{"formula": "Ca4In4AsP3", "sg": "Pm", "xc": "r2SCAN", "formation enthalpy [eV atom⁻¹]": -0.8}